Crystal, Functional, Remark, Result
Pt3Si (11-1)/InSbS3 (001) contact, r²SCAN+rVV10 with HSE06 band edges, this method failed a lab check: a barrier's change between two metals on one substrate, n-type Schottky barrier 0.66 eV; p-type Schottky barrier 1.49 eV
PdTe on Si(110), r²SCAN, -, interfacial energy per unit area (γ_int) 0.59 J m⁻²
crystalline NbAlC2 on amorphous ZrO2 with 7 O/nm² between them, r²SCAN, a learned potential made the glass; this method failed its lab check, WF_eff 4.039 eV
MoP–GaN (000-1) interface, r²SCAN with HSE06 band edges, this method failed its lab check, n-type Schottky barrier -1.28 eV; p-type Schottky barrier 4.43 eV
LiO (10-12) with a Cu15Si4 (100) overlayer, r²SCAN+rVV10, this method failed a lab check: work of separation, work of separation W_sep 3.03 J m⁻²
amorphous Al2O3 covered by NbY, r²SCAN, a learned potential made the glass, Φm of the separated electrode 2.908 eV; ideal work of separation with unrelaxed surfaces 3.762 J m⁻²
rhombohedral Ga2O3 (10-11) with a GeSe (100) overlayer, r²SCAN+rVV10, -, work of separation W_sep 0.51 J m⁻²; shortest interatomic distance across the interface 1.95 Å; interface dipole Δ -0.44 eV
ScSi (111)/In4Sn3O12 (01-1) contact, r²SCAN+rVV10 with HSE06 band edges, this method failed a lab check: a barrier's change between two metals on one substrate, n-type Schottky barrier -0.78 eV; p-type Schottky barrier 3.56 eV
Fe3C (010)/YCrO3 (110) contact, r²SCAN+rVV10 with HSE06 band edges, this method failed a lab check: a barrier's change between two metals on one substrate, n-type Schottky barrier 2.35 eV; p-type Schottky barrier 2.09 eV
AlInAs2 (100) [zincblende (110)] with a PtSe2 (0001) overlayer, r²SCAN+rVV10, this method failed a lab check: work of separation, work of separation W_sep 0.31 J m⁻²
Pt (111) on Ta-terminated TaB2 (0001) (aluminium diboride type), r²SCAN+rVV10, -, vertical distance across the interface 2.25 Å
GeSe/WSe2 bilayer, HSE06 with r²SCAN's spin-orbit shift, -, calculated bandgap of WSe2 1.720 eV; calculated bandgap of GeSe 1.819 eV
InAs0.9375Sb0.0625/AlSb on InAs0.9375Sb0.0625(001), HSE06 + spin-orbit coupling, -, band offset CBM(AlSb) − CBM(InAs0.9375Sb0.0625) 1.395 eV; band offset VBM(InAs0.9375Sb0.0625) − VBM(AlSb) -0.138 eV; calculated bandgap of InAs0.9375Sb0.0625 0.207 eV; calculated bandgap of AlSb 1.464 eV
ScBO3 (10-11) with an AlN (11-20) overlayer, r²SCAN+rVV10, -, work of separation W_sep 1.68 J m⁻²; shortest interatomic distance across the interface 1.80 Å; interface dipole Δ 1.07 eV
ScSb (100)/hexagonal BN (0001) contact, r²SCAN+rVV10 with HSE06 band edges, this method failed a lab check: a barrier's change between two metals on one substrate, n-type Schottky barrier 2.87 eV; p-type Schottky barrier 2.65 eV
amorphous Mg0.5Nd0.5O0.91N0.23/GaSb, r²SCAN with hybrid band edges, a learned potential made the glass; this method failed its lab check; 4f levels left out, CBO (Mg0.5Nd0.5O0.91N0.23 minus GaSb) 1.509 eV; VBO (barrier for holes from GaSb into Mg0.5Nd0.5O0.91N0.23) 1.439 eV
"amorphous HfO2 covered by crystalline PtZn, interfacial oxygen 4.5 nm⁻²", r²SCAN with HSE06 band edges, a learned potential made the glass; doubtful, p-type Schottky barrier 2.652 eV
amorphous SiO2/largely crystalline HfO2 with a layer of Ti-Ce oxide containing 75% Ti and 25% Ce, r²SCAN with HSE06's opening, a learned potential made the glass, calculated slab band gap 2.849 eV
MgTiO3 (0001)/SiO2 (101) (I-42d) heterointerface, r²SCAN+rVV10 with HSE06 band edges, -, band offset VBM(MgTiO3) − VBM(SiO2) 1.95 eV; band offset CBM(MgTiO3) − CBM(SiO2) -0.61 eV
YbSi2 (10-11)/AlInP2 (100) [zincblende (110)] contact, r²SCAN+rVV10 with HSE06 band edges, this method failed a lab check: a barrier's change between two metals on one substrate, n-type Schottky barrier 1.31 eV; p-type Schottky barrier 0.88 eV
ZnGeAs2 (101) with a TaBO4 (100) overlayer, r²SCAN+rVV10, -, work of separation W_sep 0.75 J m⁻²; shortest interatomic distance across the interface 2.02 Å; interface dipole Δ -0.43 eV
Tl(0001) on MgO(001) (rock salt structure), r²SCAN+rVV10 with HSE06 band edges, -, n-type Schottky barrier 3.21 eV
R-3m SrZrN2(10-14) on I-42d CuAlS2(101), r²SCAN+rVV10, -, work of separation W_sep 0.97 J m⁻²; shortest interatomic distance across the interface 1.84 Å; interface dipole Δ -1.94 eV
Pb on 3C-SiC(110), r²SCAN, -, interfacial energy per unit area (γ_int) 2.28 J m⁻²